Calculated properties

MgIr2O4 [Fd-3m] / DFT-PBEsol (remark: doubtful) / directionally averaged hole effective mass (harmonic mean) 6.310 m0
WMo3S6Se2 [#25] / r2SCAN+rVV10 / calculated Eg^dir 1.404 eV
ScInN2 (scandium indium nitride) [#164] / PET-MAD-S 1.6 (machine-learned potential) / bulk modulus K 195 GPa
Ba2SmCu3O7 [Pmmm], -3% biaxial strain in the (001) plane, other dimensions held / DFT-PBEsol / magnetization M 0.35 μ_B/atom
BaCaMn2O6 (barium calcium manganese oxide) [#123], (001) biaxial strain, ε = +1% / PET-OMat-S (machine-learned potential) (remark: not the ground state) / cell volume per atom 12.1 Å³/atom
BeAl2CSi [#156], under 3 GPa pressure / DFT (LDA) / average DOS within approximately ±0.2 eV of the Fermi level 0.121 states/eV per atom
NbWO4, sheet / DFT-PBEsol / mean NN distance 2.023 Å / distance between the outermost atomic planes 2.380 Å / lattice parameter a 2.875 Å / b-axis lattice constant 5.002 Å / mean bond length between the O site and its 3 nearest neighbours 2.044 Å
Al-Co compound Al3Co [#44] / WC / cell volume per atom 13.7 Å³/atom
Cd3ZnTe2Se2 [#38], -2.4% uniaxial strain parallel to [001] / vdW-DF-cx / cell volume per atom 29.4 Å³/atom
WMo2ReS8 (tungsten molybdenum rhenium sulfide) [#187], +2% uniaxial strain parallel to [11-20] / PW91 / average DOS within approximately ±0.4 eV of the Fermi level 0.260 states/eV per atom
Mn3Fe3Ga2C2 (manganese iron gallium carbide) [#115] / DFT-PBE / density 7.538 g/cm3 / mean NN distance 2.050 Å / lattice parameter a 3.786 Å / cell length c 7.620 Å / mean bond length between the Mn site and its 2 nearest neighbours 1.903 Å
Co2NiRh2CuAl6 [Pmm2] / DFT-PBEsol / average DOS within approximately ±0.4 eV of the Fermi level 0.362 states/eV per atom